Calculations on the reaction In* + 3 H(Me2amd)(g) → In vacancy holding 3 H + In(Me2amd)3(g) (Me2amd = N,N'-dimethylacetamidinate) at a top In atom (originally bonded to 5 O) on clean bixbyite In2O3(111) (surface unit cell of 1.78 nm²) with RPBE//r2SCAN+rVV10 (remark: r2SCAN+rVV10 missed its lab check on which materials etch) yield an overall reaction energy per atom removed of 0.35 eV.
Calculations on Zn on In's site in InGaZnO4 (P2/m) (Ga and Zn ordered in rows, charge +1, spin 1, on the In site with 6 O at a mean 2.19 Å, about Cs symmetry, nucleus: In with 6 O at 2.14 to 2.22 Å, 2.19 Å from the atom with the most spin, mean of 2 alike) with DD-PBE0 on HSE06 geometries (remark: the isotropic part lacks core polarization) yield an isotropic hyperfine coupling constant a_iso for ¹¹⁵In of -113 MHz and a ¹¹⁵In dipolar hyperfine coupling T (A∥ = A_iso + 2T) of -2.12 MHz.
Calculations on a Zn atom (bonded to 4 O at 1.90 to 2.07 Å) in a-Ga-Zn-O (cation ratio Ga:Zn = 2:1) (pristine structure from quench run 2) with HSE06 on r2SCAN geometries (remark: such values missed their lab check; a learned potential made the glass) yield a ⁶⁷Zn quadrupole coupling constant (C_Q) of -18.0 MHz.
Calculations on a normal In-O bond near the amorphous SiO2/amorphous InGaZnO4 interface (model 2) (0.4 Å into the amorphous SiO2 from interface 1, total charge 0, reaction: In-O + NH3 → In-NH2 + H-O) with r²SCAN (remark: one path at one site in one model; the bonds that change differ from those named; may include a change elsewhere in the stack; not checked against measurements) yield an E_TS − E_IS of 3.14 eV, a reverse reaction barrier of 0.39 eV and a reaction energy, ΔE of 2.75 eV.
Calculations on (tert-butyl)phosphine adsorbed on bare Si(100) in the p(2×2) buckled-dimer reconstruction (1.18 nm² surface unit cell) with r2SCAN+rVV10 yield a change in the cell's dipole moment on adsorption (positive if its positive end points outward) of 0.76 e Å, a vibrational zero-point term in the adsorption energy of 0.05 eV and an entropy change upon adsorption within the harmonic approximation, T = 250 °C, p = 1 bar of -174 J/(mol K).
Calculations on the gas-phase reaction WCl5(OH) → WCl5 + OH with a collision-limit estimate on r2SCAN-D4//PBE0-D3(BJ) (remark: not checked against measurements; spin-orbit coupling is treated only roughly) yield a log10 of the upper-bound first-order rate constant (s⁻¹) in the high-pressure limit at 200 °C of -15.5, a log10 of the upper-bound first-order rate constant (s⁻¹) in the high-pressure limit at 300 °C of -9.7 and a log10 of the upper-bound first-order rate constant (s⁻¹) in the high-pressure limit at 400 °C of -5.7.
With LDA on r2SCAN+rVV10 geometries, we obtain for a shorted capacitor of polar (Pca21) ZrO2 (001) between Re(0001) electrodes (8 cation planes thick, hcp Re strained to fit the film, abrupt single-domain model, polarization counted from cubic fluorite) (remark: the same calculation in r2SCAN+rVV10 missed its lab check; the electrode is strained by up to 6.0%; includes any change in the interface's bonding) a change in electron Schottky barrier height on polarization reversal (P away from minus toward the electrode) of -0.50 eV.
Calculations on Ti(cyclo[CCHCHCHCH]) adsorbed on Al-terminated Al3Ti(110) with rev-vdW-DF2 (remark: this method missed its lab check) yield a formation energy w.r.t. Ti(s) + CH4(g) + H2(g) of 4.76 eV.
With rev-vdW-DF2//r2SCAN+rVV10, we obtain for Hf(OiPr)4 adsorbed on hydroxylated monoclinic HfO2(-111), with 2.3 terminal OH and 2.3 bridging OH per nm² (molecularly adsorbed at 0.57 per nm²) (remark: not checked against measurements; counts from the monomer, though the vapour can be largely dimers) a ΔE_ads (negative means binding) of -3.46 eV.
With r2SCAN+rVV10//rev-vdW-DF2, we obtain for an adlayer of Al(CH3) on Rh(211) (1.07 nm² cell) (remark: not checked against measurements; at best metastable in rev-vdW-DF2; a forced packing, past saturation; the slab's lower magnetic state isn't used) an E_form per adsorbate (mean, 12.2 nm⁻², reference states Al(s), CH4(g), H2(g)) of -1.04 eV.
Calculations on dissociative attachment (e + RhI → Rh + I⁻, gas phase) with B2GP-PLYP-D3(BJ)//ωB97X-D3(BJ) (remark: not checked against measurements; a ground state's spin is unsure; an atom's spin-orbit lowering may be too small) yield a 0 K thermochemical limit for the reaction of -0.27 eV.
With transition-state theory on r2SCAN+rVV10, we obtain for the reaction Mo(CO)6 → Mo(CO)5* + CO* at a full inhibitor layer of methanethiol (bound by MeSH → CH3S* + ½ H2; 7.8 per nm²), less one molecule per cell, on pristine Mo(110) (at a gas pressure of 10 Pa, in a 1.54 nm² simulation cell) (remark: not checked against measurements; from a constrained structure, not a true saddle; other bonds change too; the inhibitors move aside, over an unknown barrier; with estimated vibrations) a lg(A/s⁻¹) for the forward reaction of the adsorbed reactant, T = 250 °C of 9.0 and a log10 of the forward rate constant from the adsorbed state (s⁻¹) at 250 °C of -4.9.
With r²SCAN, we obtain for Al diffusion along the Σ3 (111)[1-10] symmetric tilt grain boundary in fcc Cu (remark: this method missed its lab check) a segregation energy relative to the most stable site in bulk Cu (negative = favourable) of 0.00 eV.
Calculations on an O vacancy with one H inside, in amorphous InZnO (cation ratio In:Zn = 1:2) (In–H–In bridge in charge state +1, bonds of 1.86 and 1.99 Å, min. H···O separation 2.67 Å) with r²SCAN (remark: a learned potential made the glass; this method's wavenumbers just missed their lab check) yield a highest harmonic wavenumber of H of 1477 cm⁻¹ and a Bader charge of H of -0.47 e.
With HSE06, we obtain for Al-site Pd in α-Al2O3 (R-3c) (ground-state configuration in each charge state) (remark: not checked against measurements) a (-1/0) defect level above the top of the valence band of 3.63 eV, a pressure coefficient of the (0/-1) transition level relative to the valence band maximum of 21 meV/GPa and a pressure coefficient of E_C − ε(0/-1) of 30 meV/GPa.
Calculations on a 2-atom Mo cluster on bare NiSi(010), in the setting Pnma, whose b is the shortest axis (putative ground state, reactive adsorption included) with r2SCAN+rVV10 (remark: may include a change of the surface itself; it reacts with the surface, and a lower structure may well be missing; the thin slab distorts; the surface is metastable, as it has a lower form) yield a r_min(Mo-Mo) within the cluster of 3.12 angstrom, a nearest-neighbour distance to surface Si of 2.36 angstrom, a total Bader charge of the cluster of 0.42 e, a Hirshfeld net spin population N↑ − N↓ of the cluster of 0.0 μB and a cluster–support adhesion energy, E_adh (gas-phase cluster fixed in the adsorbed geometry as reference, positive for binding) of 9.80 eV.
Calculations on H interstitial in amorphous In-Zn-O (In:Zn = 1:5) (N = 150 atoms, sample 5) with r²SCAN (remark: a learned potential made the glass; not checked against measurements; the RPA puts such levels lower in energy) yield a charge transition level ε(+1/-1) below the CBM using the lowest-energy site of each charge state (-1 state restricted to the hydride) of -1.08 eV.
Calculations on cubic rocksalt (B1) AlN with magnesium and vanadium substituting 33.3% and 16.7% of the cations, respectively (fully relaxed Al24Mg16V8N48 supercell, one special quasi-random structure) with LDA (remark: the same calculation in r2SCAN+rVV10 missed its lab check) yield a relative energy with respect to the wurtzite phase of -39.9 meV per formula unit.
With r2SCAN molecular dynamics, we obtain for the recoil ejection of N from the surface of bare GaN(10-10) (kick 50° from the outward normal at a random open azimuth to the N atom, which has 3 N-Ga bonds to the surface and is outermost, 0.99 nm² cell at 0 K, one trajectory after a recoil of 8.592 eV) an atomic-sphere-projected spin magnetic moment of the nitrogen at 7.93 fs into the trajectory of 0.00 μB, an atomic-sphere-projected spin magnetic moment of the nitrogen at 15.35 fs into the trajectory of 0.00 μB, an atomic-sphere-projected spin magnetic moment of the nitrogen at 25.76 fs into the trajectory of 1.30 μB, an atomic-sphere-projected spin magnetic moment of the nitrogen at 36.53 fs into the trajectory of 1.56 μB, an atomic-sphere-projected spin magnetic moment of the nitrogen at 52 fs into the trajectory of 1.74 μB and an atomic-sphere-projected spin magnetic moment of the nitrogen at 69.11 fs into the trajectory of 1.86 μB.
With LC-ωPBE-D3(BJ)/SMD//B3LYP-D4, we obtain for the aqueous reaction H2O2 + SiH(SiH3)2(SiH2OH) → H2O + SiH(SiH3)2(OSiH2OH) (undissociated molecules at 1 mol/L in pure water, no explicit solvent) (remark: checked against only a few measurements) a reaction free energy at 25 °C of -499.8 kJ/mol.
Calculations on a Zn atom (bonded to 4 O; 3.06 Å from the defect) at an O vacancy (charge 0; the missing O was bonded to 2 In and 1 Zn; nearest metals Zn at 1.6 Å, In at 1.9 Å, In at 2.3 Å, Zn at 2.7 Å and Zn at 3.1 Å) in a-In-Zn-O (cation ratio In:Zn = 1:3) with r²SCAN (remark: not checked against measurements; a learned potential made the glass; it may ionize in a larger cell; with the core hole its sign may differ) yield an initial-state Zn 1s binding energy relative to the average for zinc in the defect-free film of 0.17 eV and a defect-induced initial-state shift in the Zn 1s binding energy of the same atom of 0.09 eV.
With scalar-relativistic Hartree-Fock, we obtain for an isolated pair of neutral Cl and Kr atoms (lowest electronic state found, head-on collision, by centre-of-mass energy) (remark: not checked against measurements) a distance of closest approach r_0 at E = 1 eV of 2.459 angstrom, a distance of closest approach r_0 at E = 3 eV of 2.102 angstrom, a distance of closest approach r_0 at E = 10 eV of 1.723 angstrom, a distance of closest approach r_0 at E = 30 eV of 1.377 angstrom, a distance of closest approach r_0 at E = 100 eV of 1.064 angstrom and a distance of closest approach r_0 at E = 300 eV of 0.783 angstrom.
Calculations on solid Cu2(C6H10)2(C2O4) (C6H10 has SMILES CCC#CCC, C2O4 has SMILES O=C([O-])C(=O)[O-]) (P21/c molecular crystal with 2 formula units in the primitive unit cell) with r2SCAN-D4//rev-vdW-DF2 (remark: the same calculation in rev-vdW-DF2 missed its lab check on differences between like compounds) yield a sublimation energy at 0 K without ZPE of 173.9 kJ/mol, a molar sublimation enthalpy Δ_subH_m(298 K) of 170.1 kJ/mol and a D4 London dispersion contribution to the sublimation energy (no vibrations) of 88.2 kJ/mol.
Calculations on the enol form of acetylacetone adsorbed on the clean InP(110) surface (molecularly adsorbed at 0.68 per nm²) with ωB97M-V//r2SCAN+rVV10 (remark: the same calculation in r2SCAN+rVV10 missed its lab check) yield a ΔE_ads (negative means binding) of -1.21 eV.
With PBEsol (partly with r2SCAN force constants) + T-matrix and Boltzmann transport, we obtain for Si-site Zr in β-SiC (N_defect = 1E+20 cm-3, zero defect charge) (remark: the same calculation in r2SCAN missed its lab check; from a small supercell, whose images affect the defect strongly) a ⟨τ_ph-def⁻¹⟩ at 2 THz (IFC perturbation only) of 0.31 ns⁻¹, a ⟨τ_ph-def⁻¹⟩ at 3 THz (IFC perturbation only) of 1.8 ns⁻¹, a ⟨τ_ph-def⁻¹⟩ at 4 THz (IFC perturbation only) of 7.4 ns⁻¹, a ⟨τ_ph-def⁻¹⟩ at 6 THz (IFC perturbation only) of 100 ns⁻¹, a ⟨τ_ph-def⁻¹⟩ at 8 THz (IFC perturbation only) of 120 ns⁻¹ and a ⟨τ_ph-def⁻¹⟩ at 12 THz (IFC perturbation only) of 27 ns⁻¹.
Calculations on a substrate-free ultrathin film of anatase-type TiO2 (parent space group I41/amd, (001) orientation, 6 cation layers) (no adsorbates) with r2SCAN+rVV10 (remark: not checked against measurements) yield an average cation Bader charge in cation layer 1 from the surface (averaged over both surfaces) of 2.28 e, an average cation Bader charge in cation layer 2 from the surface (averaged over both surfaces) of 2.36 e and an average cation Bader charge in cation layer 3 from the surface (averaged over both surfaces) of 2.36 e.
Calculations on the gas-phase dissociative electron attachment e⁻ + Me2C=CH2 → CH3C(CH2)2⁻ + H (parent molecule: isobutene) with r2SCAN-D4//ωB97X-D3(BJ) (remark: not checked against measurements) yield a 0 K thermochemical limit for the reaction of 3.15 eV.
With DD-PBE0, we obtain for oxygen vacancy in amorphous In–Ga–Zn–O (In:Ga:Zn = 2:3:1) (174-atom model no. 4, E_F = E_CBM, chemical potential from ½O2) (remark: a learned potential made the glass; not checked against measurements) a formation energy at the most stable site in charge state 0 of 2.61 eV.
Calculations on the initially clean wurtzite ZnO(10-10) surface after adsorption of 6.0 HF molecules per nm² (surface unit cell of 1.34 nm²) with r2SCAN+rVV10 (remark: a rebuilt layer, which a real surface needn't reach; from a provisional projection) yield an avg. ICOHP (O–Zn back bonds, intact), before modification, surface O binding 1 added H of -2.56 eV and a back-bond strength as mean ICOHP after modification, intact O–Zn bonds of surface O bonded to 1 added H of -1.76 eV.
With ωB97M-V/C-PCM//B3LYP-D4, we obtain for aqueous-phase Si–Cl scission of SiCl(OH)2-Cl by the OH⁻ ion (reactants plus 3 explicit H2O, etchant conc. 1 M, direct non-adduct route) (remark: this method missed its lab check; the change with temperature is unreliable) a log10 k (Eyring, per bond, k in s⁻¹, 80 °C, 1 M etchant) of 5.8.
With RPBE on r2SCAN+rVV10 geometries, we obtain for the short-circuited Ni/o-Hf0.5Zr0.5O2/Ni heterostructure (polar Pca2_1 phase, all layers (001)-oriented) (8 cation layers, ordered cation arrangement, fcc nickel pseudomorphic to the film, single ferroelectric domain, abrupt junctions, P relative to centrosymmetric cubic fluorite) (remark: the same calculation in HSE06 missed its lab check) an electron injection barrier at the electrode from which the polarization points away of 1.87 eV, an electron SBH at the interface on the head side of the polarization vector of 2.04 eV, a depth of the valence-band maximum below the electrode Fermi level (P away from the interface) of 2.28 eV and a hole barrier height for polarization directed toward the interface of 2.11 eV.
With ωB97X-D3(BJ), we obtain for gaseous HfCpMe2⁻ (singlet, anion of: (cyclopentadienyl)dimethylhafnium) a zero point energy (ZPE) of 4.055 eV.